At the DFT (r2SCAN) level, C49-TiSi2(010) contact to Si(001) with interstitial oxygen at the interface (areal density 0.84 × 10¹⁴ cm⁻²) (remark: another sort of site lies lower; an idealized interface; this method failed its lab check) shows a shift of the electron barrier (doped less clean) of 0.06 eV.
At the DFT (r2SCAN) level, palladium substitution for titanium at the TiSi(010)/Si(110) interface (areal density 1.59 × 10¹⁴ cm⁻²) (remark: another sort of site lies lower; a nearly equal site gives another shift; an idealized interface; this method failed its lab check) shows a shift of the electron barrier (doped less clean) of -0.01 eV.
At the hybrid DFT (HSE06) level, F as an interstitial at the interface of C54-TiSi2(311) on Si(111) (1.3×10¹⁴ per cm²) (remark: another sort of site lies lower; an idealized interface; the same calculation in r2SCAN failed its lab check) shows a shift of the electron barrier (doped less clean) of 0.01 eV.
According to DFT (r2SCAN), substitutional Se on the Ge site at the NiGe(010)/Ge(001) interface (areal density 0.78 × 10¹⁴ cm⁻²) (remark: the Fermi level reaches a band edge; an idealized interface; this method failed its lab check) has a shift of the electron barrier (doped less clean) of -0.01 eV.
At the DFT (r2SCAN) level, La impurity on the Ti site at the interface between C54-phase TiSi2(010) and Si(001) (areal density 0.67 × 10¹⁴ cm⁻²) (remark: an idealized interface; this method failed its lab check) shows a shift of the electron barrier (doped less clean) of -0.04 eV.
According to hybrid DFT (HSE06), H interstitial at the TiN/Si interface with TiN(111) ∥ Si(111) (areal density 1.95 × 10¹⁴ cm⁻²) (remark: another sort of site lies lower; an idealized interface; the same calculation in r2SCAN failed its lab check) has a shift of the electron barrier (doped less clean) of 0.10 eV.
At the hybrid DFT (HSE06) level, platinum contact on GaAs, Pt(001)/GaAs(001), with sulfur on the arsenic site at the interface (areal density 1.56 × 10¹⁴ cm⁻²) (remark: a coarse k-mesh; an idealized interface; the same calculation in r2SCAN failed its lab check on Si and Ge) shows a shift of the electron barrier (doped less clean) of -0.22 eV.
According to hybrid DFT (HSE06), indium impurity on the gallium site at the ErAs(001)-on-GaAs(001) interface, arsenic-terminated (areal density 1.56 × 10¹⁴ cm⁻²) (remark: the Fermi level reaches a band edge; a coarse k-mesh; an idealized interface; the same calculation in r2SCAN failed its lab check on Si and Ge) has a shift of the electron barrier (doped less clean) of 0.01 eV.
According to DFT (r2SCAN), Al in place of Si at the interface of WSi2(110) on Si(111) (1.95×10¹⁴ per cm²) (remark: an idealized interface; this method failed its lab check) has a shift of the electron barrier (doped less clean) of 0.15 eV.
According to DFT (r2SCAN), B in place of Ge or Si at the interface of Ti5Si3(0001) on Si0.5Ge0.5(111) (0.63×10¹⁴ per cm²) (remark: another sort of site lies lower; an idealized interface; this method failed its lab check) has a shift of the electron barrier (doped less clean) of -0.01 eV.
At the DFT (r2SCAN) level, Bi segregated on the Si site at the C49-TiSi2(021)/Si(110) contact interface (areal density 1.19 × 10¹⁴ cm⁻²) (remark: an idealized interface; this method failed its lab check) shows a shift of the electron barrier (doped less clean) of -0.12 eV.
According to hybrid DFT (HSE06), Al substituting for In at the TiN(001)/InP(001) interface (areal density 1.43 × 10¹⁴ cm⁻²) (remark: the Fermi level reaches a band edge; a coarse k-mesh; an idealized interface; the same calculation in r2SCAN failed its lab check on Si and Ge) has a shift of the electron barrier (doped less clean) of 0.02 eV.
At the DFT (r2SCAN) level, interstitial H at the TiC(111)/4H-SiC(0001) interface (areal density 3.05 × 10¹⁴ cm⁻²) (remark: a nearly equal site gives another shift; a lone dopant may differ; an idealized interface; this method failed its lab check on Si and Ge) shows a shift of the electron barrier (doped less clean) of -0.06 eV.
According to DFT (r2SCAN), F as an interstitial at the interface of PtSi(001) on Si(001) (0.84×10¹⁴ per cm²) (remark: another sort of site lies lower; the Fermi level reaches a band edge; an idealized interface; this method failed its lab check) has a shift of the electron barrier (doped less clean) of -0.03 eV.
At the DFT (r2SCAN) level, Sb substituting for As at the TiN(001)/In0.5Ga0.5As(001) interface (areal density 1.44 × 10¹⁴ cm⁻²) (remark: the Fermi level reaches a band edge; an idealized interface; this method failed its lab check on Si and Ge) shows a shift of the electron barrier (doped less clean) of 0.05 eV.
According to DFT (r2SCAN), Sn in place of Si at the interface of CoSi2(111) on Si(111), type B (1.95×10¹⁴ per cm²) (remark: an idealized interface; this method failed its lab check) has a shift of the electron barrier (doped less clean) of -0.10 eV.